DFT results

Within r²SCAN, AgO6PtSr2 in P21/c, no. 14 (absolute temperature 300 K) is found to have a frequency at which the normalised accumulated lattice thermal conductivity for 100 nm crystallites reaches 50% of 59 cm-1 and a frequency at which the normalised accumulated lattice thermal conductivity for 100 nm crystallites reaches 90% of 167 cm-1.
Within r²SCAN, stannite copper cobalt tin selenide (absolute temperature 300 K) is found to have a frequency at which the normalised accumulated lattice thermal conductivity for 100 nm crystallites reaches 50% of 49 cm-1 and a frequency at which the normalised accumulated lattice thermal conductivity for 100 nm crystallites reaches 90% of 96 cm-1.